Within DFT-r2SCAN, a Zn atom (bonded to 4 O; 3.97 Å from the defect) at interstitial H (charge +1; as a hydroxyl; nearest metals Zn at 2.4 Å, Zn at 2.4 Å, In at 2.7 Å, In at 2.8 Å and In at 2.8 Å) in amorphous multicomponent oxide with In, Ga and Zn cations in a mole ratio of 2:1:3 (remark: not checked against measurements; a learned potential made the glass; without the cell's charged background, about 0.2 eV higher per unit of positive charge; with the core hole its sign may differ) is found to have an initial-state Zn 1s core-level shift (CLS) from the mean Zn binding energy in the defect-free film of 0.29 eV and a Zn 1s binding energy shift in the initial-state approximation, relative to the same atom without the defect of 0.03 eV. A Zn atom (bonded to 4 O; 3.88 Å from the defect) at an O vacancy holding one H (charge +1; as H on metal; the missing O was bonded to 3 In and 1 Zn; nearest metals Zn at 1.9 Å, In at 2.2 Å, In at 2.3 Å, In at 2.7 Å and Zn at 3.6 Å) in amorphous multicomponent oxide with In, Ga and Zn cations in a mole ratio of 1:1:2 was studied in DFT-r2SCAN (remark: not checked against measurements; a learned potential made the glass; includes a lasting rearrangement of the glass; without the cell's charged background, about 0.2 eV higher per unit of positive charge; with the core hole its sign may differ), where its initial-state Zn 1s core-level shift (CLS) from the mean Zn binding energy in the defect-free film equals 0.16 eV and its Zn 1s binding energy shift in the initial-state approximation, relative to the same atom without the defect equals 0.11 eV. A Zn atom (bonded to 4 O; 2.67 Å from the defect) at interstitial H (charge -1; as a hydroxyl; nearest metals Zn at 2.6 Å, Zn at 2.7 Å, In at 2.7 Å, In at 2.9 Å and Zn at 3.4 Å) in InGaZnO4 with an amorphous structure was studied in DFT-r2SCAN (remark: not checked against measurements; a learned potential made the glass; it may ionize in a larger cell; metals trap two of the electrons, and in HSE06 such forms are almost never as stable as charge +1; without the cell's charged background, about 0.2 eV higher per unit of positive charge; with the core hole its sign may differ), where its initial-state Zn 1s core-level shift (CLS) from the mean Zn binding energy in the defect-free film equals 0.56 eV and its Zn 1s binding energy shift in the initial-state approximation, relative to the same atom without the defect equals 0.07 eV. A Zn atom (bonded to 5 O; 2.67 Å from the defect) at an O vacancy holding two H (charge +2; as one H on metal and a hydroxyl; the missing O was bonded to 2 Ga and 1 Zn; nearest metals Ga at 1.8 Å, Zn at 1.9 Å, Ga at 2.0 Å, Ga at 3.2 Å and Ga at 3.4 Å) in amorphous multicomponent oxide with In, Ga and Zn cations in a mole ratio of 1:1:4 was studied in DFT-r2SCAN (remark: not checked against measurements; a learned potential made the glass; without the cell's charged background, about 0.2 eV higher per unit of positive charge; with the core hole its sign may differ), where its initial-state Zn 1s core-level shift (CLS) from the mean Zn binding energy in the defect-free film equals -0.30 eV and its Zn 1s binding energy shift in the initial-state approximation, relative to the same atom without the defect equals 0.15 eV. Within DFT-r2SCAN, a Zn atom (bonded to 4 O; 3.59 Å from the defect) at an O vacancy (charge 0; the missing O was bonded to 3 Ga; nearest metals Ga at 1.4 Å, Ga at 1.6 Å, Ga at 3.3 Å, Zn at 3.3 Å and Zn at 3.3 Å) in amorphous multicomponent oxide with In, Ga and Zn cations in a mole ratio of 1:3:2 (remark: not checked against measurements; a learned potential made the glass; with the core hole its sign may differ) is found to have an initial-state Zn 1s core-level shift (CLS) from the mean Zn binding energy in the defect-free film of -0.18 eV and a Zn 1s binding energy shift in the initial-state approximation, relative to the same atom without the defect of -0.14 eV. Within DFT-r2SCAN, a Zn atom (bonded to 4 O; 3.47 Å from the defect) at interstitial H (charge -1; as a hydroxyl; nearest metals Zn at 2.3 Å, Zn at 2.4 Å, In at 2.7 Å, In at 2.7 Å and In at 3.1 Å) in amorphous multicomponent oxide with In, Ga and Zn cations in a mole ratio of 5:1:6 (remark: not checked against measurements; a learned potential made the glass; metals trap two of the electrons, and in HSE06 such forms are almost never as stable as charge +1; includes a lasting rearrangement of the glass; without the cell's charged background, about 0.2 eV higher per unit of positive charge; with the core hole its sign may differ) is found to have an initial-state Zn 1s core-level shift (CLS) from the mean Zn binding energy in the defect-free film of 0.04 eV and a Zn 1s binding energy shift in the initial-state approximation, relative to the same atom without the defect of 0.16 eV. Within DFT-r2SCAN, a Zn atom (bonded to 3 O; 3.61 Å from the defect) at interstitial H (charge -1; as H on metal; nearest metals Zn at 1.6 Å, Zn at 1.7 Å, Zn at 3.2 Å, Zn at 3.2 Å and Zn at 3.2 Å) in Ga-Zn-O in the amorphous phase (Ga:Zn at. ratio 1:5) (remark: not checked against measurements; a learned potential made the glass; usually not the lowest form at this charge; without the cell's charged background, about 0.2 eV higher per unit of positive charge; with the core hole its sign may differ) is found to have an initial-state Zn 1s core-level shift (CLS) from the mean Zn binding energy in the defect-free film of 0.57 eV and a Zn 1s binding energy shift in the initial-state approximation, relative to the same atom without the defect of 0.02 eV. Within DFT-r2SCAN, a Zn atom (bonded to 5 O; 3.15 Å from the defect) at an O vacancy (charge +2; the missing O was bonded to 1 In, 1 Ga and 1 Zn; nearest metals Zn at 2.0 Å, Ga at 2.5 Å, In at 2.5 Å, Zn at 3.2 Å and Ga at 3.6 Å) in amorphous In-Ga-Zn oxide (In:Ga:Zn = 4:2:3) (remark: not checked against measurements; a learned potential made the glass; without the cell's charged background, about 0.2 eV higher per unit of positive charge; with the core hole its sign may differ) is found to have an initial-state Zn 1s core-level shift (CLS) from the mean Zn binding energy in the defect-free film of 0.01 eV and a Zn 1s binding energy shift in the initial-state approximation, relative to the same atom without the defect of 0.23 eV. A Zn atom (neighbours O at 1.97, 2.01, 2.03 and 2.49 Å; H at 1.66 Å; nearest metal Zn at 3.04 Å; 1.66 Å from the defect) at an O vacancy holding two H (charge 0; as two H on metals; the missing O was bonded to 1 In, 1 Ga and 2 Zn; nearest metals In at 1.9 Å, Ga at 2.0 Å, Zn at 2.1 Å, Zn at 2.2 Å and Zn at 3.6 Å) in amorphous multicomponent oxide with In, Ga and Zn cations in a mole ratio of 2:1:1 was studied in DFT-r2SCAN (remark: not checked against measurements; a learned potential made the glass; with the core hole its sign may differ), where its initial-state Zn 1s core-level shift (CLS) from the mean Zn binding energy in the defect-free film equals 0.47 eV and its Zn 1s binding energy shift in the initial-state approximation, relative to the same atom without the defect equals 0.41 eV. A Zn atom (bonded to 4 O; 3.13 Å from the defect) at interstitial H (charge +1; as a hydroxyl; nearest metals Zn at 2.3 Å, Ga at 2.4 Å, Ga at 2.8 Å, Zn at 3.0 Å and Zn at 3.1 Å) in Ga-Zn-O in the amorphous phase (Ga:Zn at. ratio 1:2) was studied in DFT-r2SCAN (remark: not checked against measurements; a learned potential made the glass; includes a lasting rearrangement of the glass; without the cell's charged background, about 0.2 eV higher per unit of positive charge; with the core hole its sign may differ), where its initial-state Zn 1s core-level shift (CLS) from the mean Zn binding energy in the defect-free film equals 0.20 eV and its Zn 1s binding energy shift in the initial-state approximation, relative to the same atom without the defect equals 0.01 eV. A Zn atom (bonded to 4 O; 3.94 Å from the defect) at interstitial H (charge +1; as a hydroxyl; nearest metals Ga at 2.4 Å, Ga at 2.4 Å, Ga at 2.9 Å, Ga at 3.1 Å and Ga at 3.7 Å) in amorphous Ga-Zn oxide (Ga:Zn = 1:1) was studied in DFT-r2SCAN (remark: not checked against measurements; a learned potential made the glass; without the cell's charged background, about 0.2 eV higher per unit of positive charge; with the core hole its sign may differ), where its initial-state Zn 1s core-level shift (CLS) from the mean Zn binding energy in the defect-free film equals -0.06 eV and its Zn 1s binding energy shift in the initial-state approximation, relative to the same atom without the defect equals 0.07 eV. A Zn atom (neighbours O at 1.92, 1.96 and 1.99 Å; H at 1.69 Å; nearest metal Ga at 2.91 Å; 1.69 Å from the defect) at an O vacancy holding one H (charge -1; as H on metal; the missing O was bonded to 1 Ga and 3 Zn; nearest metals Zn at 1.7 Å, Zn at 1.8 Å, Zn at 2.3 Å, Ga at 2.8 Å and In at 3.5 Å) in amorphous In-Ga-Zn oxide (In:Ga:Zn = 1:2:1) was studied in DFT-r2SCAN (remark: not checked against measurements; a learned potential made the glass; metals trap two of the electrons, and in HSE06 such forms are almost never as stable as charge +1; without the cell's charged background, about 0.2 eV higher per unit of positive charge; with the core hole its sign may differ), where its initial-state Zn 1s core-level shift (CLS) from the mean Zn binding energy in the defect-free film equals 0.60 eV and its Zn 1s binding energy shift in the initial-state approximation, relative to the same atom without the defect equals 0.84 eV. A Zn atom (neighbours O at 1.94, 1.94, 2.03, 2.25 and 2.27 Å; nearest metal Zn at 2.94 Å; 2.42 Å from the defect) at interstitial H (charge +1; as a hydroxyl; nearest metals Zn at 2.4 Å, In at 2.5 Å, Zn at 2.6 Å, In at 2.6 Å and In at 2.7 Å) in In-Zn-O in the amorphous phase (In:Zn at. ratio 1:1) was studied in DFT-r2SCAN (remark: not checked against measurements; a learned potential made the glass; without the cell's charged background, about 0.2 eV higher per unit of positive charge; with the core hole its sign may differ), where its initial-state Zn 1s core-level shift (CLS) from the mean Zn binding energy in the defect-free film equals -0.14 eV and its Zn 1s binding energy shift in the initial-state approximation, relative to the same atom without the defect equals 0.11 eV. A Zn atom (neighbours O at 1.95, 1.96, 2.02 and 2.05 Å; nearest metal In at 3.05 Å) in amorphous multicomponent oxide with In, Ga and Zn cations in a mole ratio of 2:2:1 (pristine structure from quench run 8) was studied in DFT-r2SCAN (remark: not checked against measurements; a learned potential made the glass), where its initial-state Zn 1s core-level shift (CLS) from the mean Zn binding energy in the defect-free film equals 0.41 eV. A Zn atom (bonded to 4 O; 2.83 Å from the defect) at interstitial H (charge +1; as a hydroxyl; nearest metals Zn at 2.5 Å, Zn at 2.5 Å, Zn at 2.6 Å, Zn at 2.7 Å and Zn at 2.8 Å) in In-Zn-O in the amorphous phase (In:Zn at. ratio 1:5) was studied in DFT-r2SCAN (remark: not checked against measurements; a learned potential made the glass; includes a lasting rearrangement of the glass; without the cell's charged background, about 0.2 eV higher per unit of positive charge; with the core hole its sign may differ), where its initial-state Zn 1s core-level shift (CLS) from the mean Zn binding energy in the defect-free film equals 0.17 eV and its Zn 1s binding energy shift in the initial-state approximation, relative to the same atom without the defect equals 0.03 eV. A Zn atom (bonded to 3 O and 1 H; to 4 O without the defect; 1.72 Å from the defect) at an O vacancy holding one H (charge -1; as H on metal; the missing O was bonded to 1 In and 3 Zn; nearest metals Zn at 2.0 Å, Zn at 2.1 Å, Zn at 2.4 Å, In at 2.5 Å and Zn at 3.1 Å) in In-Zn-O in the amorphous phase (In:Zn at. ratio 1:3) was studied in DFT-r2SCAN (remark: not checked against measurements; a learned potential made the glass; it may ionize in a larger cell; metals trap two of the electrons, and in HSE06 such forms are almost never as stable as charge +1; includes a lasting rearrangement of the glass; without the cell's charged background, about 0.2 eV higher per unit of positive charge; with the core hole its sign may differ), where its initial-state Zn 1s core-level shift (CLS) from the mean Zn binding energy in the defect-free film equals 0.52 eV and its Zn 1s binding energy shift in the initial-state approximation, relative to the same atom without the defect equals 0.39 eV.